| Compound | Space group | Case | Method | Remark | Result |
|---|---|---|---|---|---|
| TiN(111) with a full NH adlayer extending the nitrogen sublattice | - | surface Ti atom (bonded to 3 N, and to 2 O of the adsorbate; 0.8 Å above the adsorbate-free surface's top heavy atom) beside intact adsorbed O2, surface coverage 1.08 nm⁻² | RPBE ΔSCF on r2SCAN+rVV10 geometries | its lab check passed, but had no case like this; an idealized termination; a bond of the surface opens | Ti 2p3/2 binding energy shift relative to the substrate peak 0.75 eV |
| (0001) GaN capped with Al<sub>2</sub>O<sub>3</sub> | - | Al atom (bonded to 4 O at 1.74 to 1.80 Å; 2.5 Å from the defect's centre; 1.6 Å into the amorphous Al2O3 from the interface at the N face (000-1) of GaN) at an N vacancy (charge +3; 0.9 Å into the GaN from the interface at the N face (000-1) of GaN) in a stack | r2SCAN ΔSCF on HSE06 geometries | atoms' shifts narrowly missed their lab check; one small model of the interface; the glass has partly ordered; the frozen core made Al's shifts 12% off in test molecules | Al 2p BE shift (reference: mean peak position inside the amorphous Al<sub>2</sub>O<sub>3</sub>, defect absent) 1.48 eV |
| non-crystalline In–Ga–Zn oxide with [In]:[Ga]:[Zn] = 1:4:1 | - | metal with the most spin at an O vacancy holding one H (charge 0; with one electron trapped on metals) | HSE06 on r2SCAN geometries | not checked against measurements; a learned potential made the glass; this method's Ga and In couplings were 30 to 70% too small in two measured radicals; the isotropic part lacks core polarization; such forms are almost never the stable ones; most sites may ionize in a larger cell; some sites aren't minima in HSE06 | ¹¹⁵In isotropic hfc, average over 4 sites occupied by In 6531 MHz; minimum isotropic ¹¹⁵In hyperfine coupling constant among 4 sites where that atom is In 5268 MHz; maximum isotropic ¹¹⁵In hyperfine coupling constant among 4 sites where that atom is In 7671 MHz; 1σ scatter of the indium-115 isotropic hyperfine interaction over 4 sites where that metal is In 991 MHz |
| 3C-SiC | - | Ag substitutional on Si (AgSi), 3C polytype, charge -2, spin 1/2, about C3v symmetry, nucleus: C with 4 Si at 1.87 to 1.91 Å, 2.9 Å from the atom with the most spin, mean of 3 alike | hybrid DFT (HSE06) | - | ¹³C isotropic hyperfine parameter a<sub>iso</sub> 15.0 MHz; dipolar part of the ¹³C hyperfine interaction, (A∥ − A<sub>iso</sub>)/2 3.34 MHz; Voronoi atomic spin population ρ 0.031 electrons; l = 0 projected spin population in the atom's PAW sphere 0.003 electrons; site-projected net spin of p character (PAW sphere) 0.017 electrons |
| protolytic elimination of HF from Ir(OH)<sub>3</sub>F<sub>3</sub> + H<sub>2</sub>O to form Ir(OH)<sub>4</sub>F<sub>2</sub> in the gas phase | - | - | ωB97X-D3(BJ) | - | r(Ir–F) of the reacting bond in the first reactant 1.89 Å; Mayer bond order of the reacting Ir-F bond in the first reactant 0.78; first reactant's Hirshfeld charge on iridium 0.76 e; length of the reacting H–O bond in the second reactant 0.96 Å; Mayer bond order of the reacting H-O bond in the second reactant 1.00 |
| PbTiO<sub>3</sub> with the perovskite structure | - | (110)-oriented film under 0% biaxial strain, space group P1, pseudocubic setting with a ≤ b | r2SCAN+rVV10 | not checked against measurements | average a-axis polar displacement of titanium atoms 0.002 Å; mean polar off-centring of titanium along the b axis 0.291 Å; avg. Ti polar shift ∥ c 0.064 Å |
| low quartz (SiO<sub>2</sub>) | - | N substitutional on O next to interstitial F (N<sub>O</sub>–F<sub>i</sub>), μ<sub>tot</sub>(q = +1) = 1 μB, μ<sub>tot</sub>(q = 0) = 0 μB | HISS | such values missed their lab check | emission linewidth at 0 K for electron capture by the +1 charge state 0.79 eV |
| uncovered (111) face of copper | - | surface Cu atom (bonded to 9 Cu, and to Si of the adsorbate; level with the adsorbate-free surface's top heavy atom; Cu-Cu 2.49 to 2.54 Å, Cu-adsorbate Si 2.83 Å) beside intact adsorbed SiF2, surface coverage 1.14 nm⁻² | PBEsol ΔSCF on r2SCAN+rVV10 geometries | its lab check passed, but had no case like this | Cu 2p3/2 binding energy (referenced to the Fermi level, calibrated to one measured line) 932.59 eV; Cu 2p3/2 binding energy shift relative to the substrate peak -0.22 eV |
| freestanding (-111)-oriented monoclinic HfO<sub>2</sub> (P21/c) thin film with a thickness of 6 cation layers | - | 2×1 surface cell, unpassivated surfaces, 2 La_Hf and 1 V_O per 87 Å² supercell, dopants in the first (outermost) cation layer | one-shot HSE06 on r2SCAN+rVV10 orbitals and geometries | not checked against measurements; the k-mesh can miss a band edge | ionization energy of the surface near the dopants 6.75 eV; ionization energy I of the face farther from the dopants 7.60 eV; χ (dopant-side surface) 1.53 eV; EA (far face) 2.38 eV; calculated band gap E<sub>g</sub> (counting any surface states) 5.2 eV |
| cubic Ir | #225 | random distribution of Ag on the Ir sublattice, 2.9 defects per 100 lattice sites | DFT (PBEsol) | - | closest Ag···Ag contact 2.69 Å; minimum interatomic distance r<sub>min</sub> for Ag-Ir pairs 2.70 Å; closest Ir···Ir contact 2.63 Å |
| cubic SrTiO<sub>3</sub> (Pm-3m) with a 3.7% Ge fraction on the Ti sublattice (6.2×10²⁰ cm⁻³) | - | periodic charge-neutral doping, pristine r2SCAN lattice constants, SOC not included | DFT (r2SCAN) | not checked against measurements | dopant scattering strength for electrons 0.04 eV from the band edge at scattering vector 0.54 Å⁻¹, as rms matrix element times cell volume 43 eV Å³ |
| H–Si(100)(2×1) with one Si–H bond per dimer atom | - | band of the antisymmetric deformation of CH3 bonded to C (2 modes per cell) at the reacting site after the step Si-H* + Ru(EtCp)(dmpd) → Si-Ru(EtCp)* + Hdmpd (dmpd = 2,4-dimethylpentadienyl), slab model with a cell area of 1.2 nm² | rev-vdW-DF2 | not checked against measurements; the product may have lower forms | infrared intensity I<sub>⊥</sub> (per cell, field perpendicular to the surface plane) 1.1 km/mol |
| hexagonal BN | - | Mg substitutional on B (MgB), at the measured lattice, charge +1, spin 1, about C3v symmetry, nucleus: B with 3 N at 1.44 to 1.45 Å, 3.43 Å from the atom with the most spin, mean of 3 alike | DD-PBE0 on HSE06 geometries | - | isotropic ¹¹B hyperfine coupling constant 0.02 MHz; ¹¹B anisotropic hyperfine constant b (A∥ = a + 2b) 0.31 MHz; ¹¹B quadrupolar coupling constant C<sub>Q</sub> 3.74 MHz; Voronoi atomic spin population ρ 0.000 electrons |
| clean Al(111) single-crystal surface | - | ordered monolayer of the phosphonic acid C11H25O4P (R-PO(OH)2 → RPO3H* + ½ H2, R = 11-hydroxyundecyl), coverage 3.63 molecules nm⁻², 1 per surface cell | r2SCAN+rVV10 on rev-vdW-DF2 geometries | not checked against measurements | work function of the bare surface 4.17 eV |
| hexagonal V<sub>2</sub>AlC | #194 | interstitial Fe (Fe<sub>i</sub>) | optB86b-vdW on r2SCAN geometries | not checked against measurements | dissolution energy of Fe, referenced to bulk Fe 2.77 eV |
| Sb-doped ZnTe (F-43m, 6.25% of Te sites substituted, 1.1×10²¹ cm⁻³) | - | without spin-orbit coupling, r2SCAN+rVV10 cell size and shape kept as before doping, periodically spaced neutral dopants | LAK on r2SCAN geometries | the same calculation in HSE06 missed its lab check | calculated band gap change of the undoped host at the same hole concentration in a jellium background 0.005 eV; increase in the absorption threshold energy on adding the same number of holes to the undoped host in jellium 0.458 eV; m*<sub>h</sub>,opt of the undoped host at matched carrier density with jellium compensation 0.552 m_0; unscreened plasma energy of the pristine host with as many holes and a uniform compensating background charge 1.67 eV |
| non-crystalline In–Ga–Zn oxide with [In]:[Ga]:[Zn] = 1:1:4 | - | In atom (bonded to 4 O at 2.03 to 2.10 Å), sample 5, generated by quenching, no defect introduced | DFT (r2SCAN) | such values missed their lab check, which had only other elements; a learned potential made the glass | ¹¹⁵In C_Q -183 MHz; EFG asymmetry parameter η 0.51 |
| cubic C | #227 | Mg at a substitutional site next to a monovacancy (MgC–VC), charge -3, spin 1/2, about Ci symmetry, nucleus: Mg with 6 C at 2.05 to 2.07 Å, part of the defect, 2.06 Å from the atom with the most spin | PBEsol on HSE06 geometries | not a gapped ground state in this method | C<sub>Q</sub>(²⁵Mg) -8.62 MHz; Voronoi atomic spin population ρ 0.034 electrons |
| Si2CN4 | Aea2 | Ni on C's site | DD-RSH-CAM | this charge state isn't settled | d<sub>NN</sub>(Ni–N) at q = -1 1.77 Å; nickel displacement from the lattice site in the -1 charge state 0.74 Å; d<sub>NN</sub>(Ni–N) at q = -2 1.72 Å; nickel displacement from the lattice site in the -2 charge state 0.71 Å; d<sub>NN</sub>(Ni–N) at q = -4 1.82 Å; nickel displacement from the lattice site in the -4 charge state 1.01 Å |
| amorphous gallium zinc oxide with an atomic Ga:Zn ratio of 2:1 | - | O atom (neighbours Ga at 1.86 Å (which has 4 O), Ga at 1.87 Å (4 O), Ga at 1.92 Å (4 O); 3.98 Å from the defect) at an O vacancy holding one H (charge +1; as H on metal; the missing O was bonded to 2 Ga and 1 Zn; nearest metals Ga at 1.7 Å, Zn at 2.0 Å, Ga at 2.5 Å, Zn at 2.9 Å and Ga at 3.1 Å) | r2SCAN ΔSCF | not checked against measurements; a learned potential made the glass; includes a lasting rearrangement of the glass; without the cell's charged background, about 0.2 eV higher per unit of positive charge | O 1s core-level shift (CLS) from the mean O binding energy in the pristine film 0.43 eV |
| H in place of one N atom in the top plane of the N-terminated ε-TaN(10-11) surface | - | H sits at the side of the vacancy, whose formation is included | rev-vdW-DF2 | this method missed its lab check on pure metals | substitution energy (H taken from gaseous ½ H2, N returned to gaseous NH3 minus 3/2 H2) 1.50 eV; E<sub>segr</sub> from a like site at 4.8 Å depth to this site (negative if exothermic) -1.50 eV |
| H-covered 4H-SiC(11-20) | - | neutral O atom on C's site, 1.07 nm² cell | r2SCAN+rVV10 | its k-points omit Γ, so the gap may be too wide | highest occupied level of the slab (with O in the top atomic layer, without that site's H, relative to vacuum) -2.24 eV; lowest unoccupied level of the slab (with O in the top atomic layer, without that site's H, relative to vacuum) -1.99 eV |
| CH3CH(CH3)OH adsorbed on Mo(110) precovered with 2.3 (Cp) per nm² | - | 1.75 nm² cell | r2SCAN+rVV10//rev-vdW-DF2 | the same calculation in rev-vdW-DF2 missed its lab check on clean surfaces | surface binding energy of the adsorbate, E<sub>b</sub> (negative if bound) -0.96 eV |
| B-O bond cleavage in the borosilicate glass cluster model B(OH)F-OSi(OH)<sub>3</sub> by two HF molecules in aqueous solution | - | extra explicit H2O: 3, etchant: 1 mol/L, preassociated, mechanism: associative | ωB97M-V/C-PCM//B3LYP-D4 | this method missed its lab check; no saddle was found, so a constrained structure stands in for it | Gibbs free energy ΔG at 25 °C of the second transition state, involving cleavage of the B–O bond and 3 hydrogen transfers, referenced to infinitely separated reactants 35.8 kJ mol⁻¹ |
| rutile TiO<sub>2</sub> | - | Os substitutional on Ti (OsTi), charge +2, spin 1, about C2h symmetry, nucleus: O with 3 Ti at 1.90 to 1.97 Å, 5.44 Å from the atom with the most spin, mean of 2 alike | PBEsol on HSE06 geometries | - | Fermi contact hyperfine coupling a<sub>iso</sub> of ¹⁷O -1.44 MHz; axial component of the ¹⁷O hyperfine tensor, (A∥ − A<sub>iso</sub>)/2 -0.09 MHz; nuclear quadrupole coupling constant of ¹⁷O 0.98 MHz; Voronoi atomic spin population ρ 0.001 electrons |
| rhombohedral ZnInGaO<sub>4</sub> | #160 | W substitutional on In (WIn), modeled as ordered, q = +3 defects at 1E20/cm³, no phonon scattering by electrons or holes | PBEsol (partly with r2SCAN force constants) + T-matrix and Boltzmann transport | the same calculation in r2SCAN missed its lab check on dopants that give free carriers; the defect's scattering is probably a little low; the change in the bonds probably reaches beyond the atoms calculated; the real, disordered material conducts heat much less well | mean defect scattering rate of 1.5 THz phonons 94 ns⁻¹ |
| sinoite (Si<sub>2</sub>N<sub>2</sub>O) | - | Cr substitutional on Si (CrSi), μ<sub>tot</sub>(q = -3) = 3 μB, μ<sub>tot</sub>(q = -4) = 4 μB | hybrid DFT (HSE06) | one charge is never the lowest (negative U); the same atoms are lower as another defect; the spin is unsure; an unsure charge correction | offset ΔQ of the potential energy curve minima for charge states -3 and -4 1.63 amu^½ Å; max. atomic displacement, -3/-4 0.14 Å |
| amorphous indium gallium oxide with an atomic In:Ga ratio of 1:2 | - | O atom (of a hydroxyl; neighbours Ga at 1.81 Å (which has 4 O), Ga at 2.06 Å (4 O); H at 0.981 Å; 0.98 Å from the defect) at interstitial H (charge -1; as a hydroxyl; nearest metals Ga at 2.4 Å, Ga at 2.5 Å, Ga at 2.7 Å, Ga at 2.8 Å and In at 3.2 Å) | r2SCAN ΔSCF | a learned potential made the glass; it may ionize in a larger cell; metals trap two of the electrons, and in HSE06 such forms are almost never as stable as charge +1; without the cell's charged background, about 0.2 eV higher per unit of positive charge | O 1s core-level shift (CLS) from the mean O binding energy in the pristine film 0.57 eV |
| Ta | Im-3m | randomly placed In atoms on Ta sites, 3.0 per 100 lattice sites | r2SCAN on PBEsol geometries | - | rough proportion of the projected density of states (PDOS) at the Fermi energy due to tantalum 99 %; rough proportion of the projected density of states (PDOS) at the Fermi energy due to indium 1 % |
| Ta4N5 | I4/m | interstitial Li | PBEsol on r2SCAN geometries | not checked against measurements | dissolution energy of Li, referenced to bulk Li -1.26 eV |
| CCHCHCHCC* → CCHCHCHC* + C* on Pt(111) | - | - | optB88-vdW//rev-vdW-DF2 | not checked against measurements | Δ<sub>r</sub>E for separately adsorbed species -0.35 eV |
| non-crystalline In–Ga–Zn oxide with [In]:[Ga]:[Zn] = 2:1:3 | - | O atom (bonded to 2 Ga and 1 Zn; 3.74 Å from the defect) at an O vacancy (charge +2; the missing O was bonded to 2 In and 2 Zn; nearest metals In at 2.4 Å, In at 2.4 Å, Zn at 2.6 Å, Zn at 3.4 Å and Zn at 3.5 Å) | LAK on r2SCAN geometries | such values missed their lab check; a learned potential made the glass | ¹⁷O quadrupole coupling constant (C_Q) -4.00 MHz |